First-principles data

Formula; Symmetry; Functional; Calculated band gap Eg [eV]
ScYS3; Pnma; r²SCAN; 2.14